Computed values

We ran rVV10 on Ti2MnSe4S2 (C2/m) and found that its near-Fermi-level density of states (DOS, window half-width ≈ 0.4 eV) is 0.375 states/eV per atom, its spin polarization around the Fermi energy is -11.69 %, its largest local spin magnetic moment μ_spin is 2.731 μ_B and its Ti2MnSe6–Ti2MnS6 mixing energy (C2/m endmembers as reference) is -3.493 meV per atom.
We ran r²SCAN+SOC on Ag substituting for Ti in TiS (P63/mmc) (1 in 18) and found that its near-Fermi-level density of states (DOS, window half-width ≈ 0.4 eV) is 0.659 states/eV per atom.
We ran r²SCAN on CSiGe2 (Pmn21) and found that its near-Fermi-level density of states (DOS, window half-width ≈ 0.4 eV) is 0.042 states/eV per atom and its CSi3–CGe3 mixing energy (Pmmn endmembers as reference) is 0.694 meV per atom.
When W substituting for Nb (site 4 of 4) in Ta2Nb4C3 (tantalum niobium carbide) (Cm) (1 in 12) is calculated with optB88-vdW, the near-Fermi-level density of states (DOS, window half-width ≈ 0.4 eV) is 0.414 states/eV per atom.
We ran vdW-DF-C09 on intermetallic Cu8GaAl2 (P-1) and found that its near-Fermi-level density of states (DOS, window half-width ≈ 0.4 eV) is 0.262 states/eV per atom.
When C14 Laves phase NbCo2 is calculated with LDA, the near-Fermi-level density of states (DOS, window half-width ≈ 0.4 eV) is 1.638 states/eV per atom, the spin polarization around the Fermi energy is -5.94 % and the largest local spin magnetic moment μ_spin is 0.585 μ_B.
We ran r²SCAN+SOC on In substituting for Zn (site 1 of 2) in intermetallic Au8AgZn5 (I-4) (1 in 10) and found that its near-Fermi-level density of states (DOS, window half-width ≈ 0.4 eV) is 0.271 states/eV per atom.
We ran SCAN+rVV10 on a neutral Sc vacancy (10-fold site) in Sc4CSb2 (I4/mmm) (35-atom cell) and found that its near-Fermi-level density of states (DOS, window half-width ≈ 0.4 eV) is 0.644 states/eV per atom.
We ran GGA-PBEsol on Al substituting for Ga (site 2 of 3) in intermetallic Y2IrPd3Ga4 (P-4m2) (1 in 12) (remark: doubtful: it relaxed to a cell whose proportions differ from the given one's by over 8%) and found that its near-Fermi-level density of states (DOS, window half-width ≈ 0.4 eV) is 0.544 states/eV per atom.
When a neutral C interstitial in Zr3Ta4C7 (P1) (42-atom cell) is calculated with r²SCAN, the near-Fermi-level density of states (DOS, window half-width ≈ 0.4 eV) is 0.266 states/eV per atom.
When YIr4Ge6 (yttrium iridium germanide) (I-42m) is calculated with HISS, the near-Fermi-level density of states (DOS, window half-width ≈ 0.4 eV) is 0.195 states/eV per atom.
When intermetallic Zr2RuRh (Amm2) is calculated with BLYP, the near-Fermi-level density of states (DOS, window half-width ≈ 0.4 eV) is 0.553 states/eV per atom.